DFT results

compound; space group; system; theory; remark; result
otherwise H-passivated C(111) diamond surface; -; "reaction C2H4(g) → C2H4* (addition to dangling bonds; one C atom bonds to the bare site) at a bare C atom, H on an adjacent C, 0.88 nm² surface cell"; transition-state theory on ωB97M-V//r2SCAN+rVV10; "r2SCAN+rVV10 missed its lab check on barriers; a barrierless path may exist"; "log10 r (r in s⁻¹ per free site), from the gas phase at 1 Torr and 700 °C 1.1; log10 r (r in s⁻¹ per free site), from the gas phase at 1 Torr and 900 °C 1.4; log10 r (r in s⁻¹ per free site), from the gas phase at 1 Torr and 1100 °C 1.6"
In_Bi in free-standing monolayer BiOCl; -; -; dielectric-dependent range-separated hybrid r2SCAN; "one charge is never the lowest in HSE06 (negative U); such values missed their lab check"; "acceptor ionization energy (0/1-) 4.11 eV; (0/1-) defect level below the bottom of the conduction band 0.82 eV; vacuum-referenced (0/-1) charge transition level -4.70 eV; (1-/2-) defect level above the top of the valence band 3.85 eV; (1-/2-) defect level below the bottom of the conduction band 1.08 eV; vacuum-referenced (-1/-2) charge transition level -4.96 eV"
extra H atom at an interstitial site near the amorphous Al2O3/amorphous InGa3Zn2O8 interface; -; 0.9 Å from interface 1 in a-InGa3Zn2O8, bonded to 1 O for q = +1 and to 1 Ga + 1 Zn for q = -1; HSE06; one site in one model; "net spin magnetic moment in charge state +1 0.00 μB; d(H–O), shortest bond of the H atom, q = +1 0.961 Å; partial charge of the hydrogen atom from intrinsic atomic orbitals, charge state +1 0.36 e"
ion-pair production in the gas phase (e + Ga(CF3)3 → CF3⁺ + Ga(CF3)2⁻ + e); -; -; PBE0-D3(BJ)//ωB97X-D3(BJ); not checked against measurements; thermodynamic energy threshold E_thr at 0 K 9.21 eV
low-density a-InGaZnO4 model with ρ = 5.53 g·cm⁻³; -; "Ga atom (bonded to 4 O; 3.76 Å from the defect) at an O vacancy holding one H (charge +1; as H on metal; the missing O was bonded to 2 In and 1 Zn; nearest metals In at 2.1 Å, In at 2.1 Å, Zn at 2.7 Å, Zn at 3.6 Å and Zn at 3.6 Å)"; HSE06 on r2SCAN geometries; "such values missed their lab check; a learned potential made the glass"; ⁷¹Ga NMR quadrupolar coupling parameter C_Q 20.1 MHz
gas-phase ion-pair process e⁻ + C3H8 → C2H5⁺ + CH3⁻ + e⁻; -; parent molecule: propane; PBE0-D3(BJ)//ωB97X-D3(BJ); not checked against measurements; thermodynamic energy threshold E_thr at 0 K 11.89 eV
fluorine-terminated MgO(111) slab with 13.1 bridging F per nm², modified by substituting 2 F for each of 1.1 O atoms per nm²; -; removal of one surface atom as MgF2(g), 0.92 nm² surface cell; HSE06//r2SCAN+rVV10; "not checked against measurements; a rebuilt layer, which a real surface needn't reach; an upper bound"; lowest removal energy found among the sites, with any ligands supplied by the surface 3.87 eV
reaction Ru(CO)* → Ru* + CO* on Ru(0001) precovered with 9.8 CO per nm²; -; surface cell area 1.02 nm²; RPBE//rev-vdW-DF2; only an estimate, as no saddle converged; transition-state energy relative to that on the clean surface, both referenced to the gas phase 1.46 eV
4H-SiC; P63mc; C on Si's site next to interstitial H, 4H polytype, charge +1, on the Si site with 4 C at 1.88 to 1.89 Å, atom: Si with 4 C at 1.87 to 1.98 Å, 3.1 Å from the defect; r2SCAN; -; "net Bader charge on Si in the ground state 2.70 e; defect-induced change in the Bader charge on silicon -0.04 e"
a single Ru adatom on bare θ-TaN(0001), ending in Ta; -; -; r2SCAN+rVV10; "this method missed its lab check on barriers; the program warned about an electronic state; the slab's magnetism may be an artefact"; hopping barrier along the easiest diffusion direction 0.378 eV
pristine cobalt (0001) substrate; -; "Al atom (in CH3Al; bonded to C, and to 3 Co of the surface) of reacted AlMe3 (split into CH3Al (on Co) and 2 × CH3 (on Co)), θ = 1.19 nm⁻²"; RPBE ΔSCF on r2SCAN+rVV10 geometries; "not checked against measurements; other products may be lower"; core-level Al 2p3/2 binding-energy shift (relative to Al bonded to 3 C in gaseous AlMe3, after adding the adsorbate-free surface's work function) -2.01 eV
Ge-substituted Pca2₁ Hf0.5Zr0.5O2, 6.25% of cation sites; -; (001) thin film under -3% biaxial strain, one quasirandom Hf15Zr15Ge2O64 supercell; r2SCAN; not checked against measurements; "εr^S (static, mean) 21.2; out-of-plane static dielectric constant at fixed strain 23.4; one third of the trace of the optical dielectric tensor 4.87; ε11^S (static, a = long axis) 18.9; static dielectric tensor component ε22 at constant strain 21.4; static dielectric constant parallel to the polarization axis c at constant strain 23.4"
low-cristobalite SiO2 (101) facet terminated by single silanols at 4.9/nm²; -; "C atom (in C7H9O2Si; bonded to 2 C and Si) of the adsorbed product of the step O-SiPh(OMe)2* + H2O → O-SiPh(OH)(OMe)* + MeOH (earlier: SiPh(OMe)3 binds at O-H and loses OMe as MeOH), θ = 0.61 nm⁻²"; r2SCAN+rVV10; the product may have lower forms; "d(C–C) 1.40 Å; C–Si bond length 1.84 Å; vertical position with respect to the top non-H surface atom prior to adsorption 2.2 Å"
cubic Ta; Im-3m, cubic; manganese interstitial migration; r2SCAN; -; "q_Bader(Mn) at the transition state -1.02 e; μ(Mn) at the transition state 0.0 μB; relaxation volume at the saddle point 17.1 Å^3; closest Mn-Ta contact in the saddle-point configuration 2.15 Å"
Ca + Bi system (two neutral atoms in free space); -; stationary Ca atom bombarded by Bi at the stated lab energy, classical treatment, repulsive wall only, lowest state found; scalar-relativistic r2SCAN; not checked against measurements; "nuclear stopping cross section at 621 eV 872 eV Å²; nuclear stopping cross section at 1864 eV 1570 eV Å²; nuclear stopping cross section at 6214 eV 2750 eV Å²; nuclear stopping cross section at 18643 eV 4270 eV Å²"
bare GaN(10-10); -; etch step CH3F(g) → CH3 (on 1 N) + F (on 1 Ga) (CH3F breaking its C-F bond), 0.99 nm² cell; rev-vdW-DF2//r2SCAN+rVV10; not checked against measurements; "intrinsic activation barrier (referenced to the adsorbed reactants) 1.13 eV; ETS (relative to separated reactants) 0.60 eV; Ea,rev 3.30 eV"